First-principles data

Compound, Case, Theory, Remark, Result
surface reaction Me-amd(ads) + CH3OH(ads) → HMe-amd(ads) + CH3O(ads) on Ru(10-15), "HMe-amd: N,N'-dimethylacetamidine, Me-amd: N,N'-dimethylacetamidinate", harmonic transition-state theory on r2SCAN+rVV10//rev-vdW-DF2, "the same calculation in rev-vdW-DF2 missed its lab check on barriers; no saddle, as the path falls straight to the products", "log10 of the forward rate constant in s⁻¹ at 200 °C, per site at unit coverages 8.0; log10 of the forward rate constant in s⁻¹ at 300 °C, per site at unit coverages 8.6; log10 of the forward rate constant in s⁻¹ at 400 °C, per site at unit coverages 9.1; log10 of the backward rate constant in site⁻¹ s⁻¹ at 300 °C and unit coverages 7.0"
reaction MoO(EtCp)* → MoO* + (EtCp)* on Mo(110), -, harmonic transition-state theory on RPBE//rev-vdW-DF2, the saddle has no imaginary mode on a rigid slab, "200 °C forward rate constant, log10(k/s⁻¹) 1.4; 300 °C forward rate constant, log10(k/s⁻¹) 3.3; 400 °C forward rate constant, log10(k/s⁻¹) 4.6; log10 of the backward rate constant in site⁻¹ s⁻¹ at 300 °C and unit coverages 7.0"